| compound | space group | method | remark | harmonic average of the effective mass of holes over crystal directions [m₀] |
|---|---|---|---|---|
| GaInO<sub>3</sub> | #167 | SCAN | doubtful | 1.295 |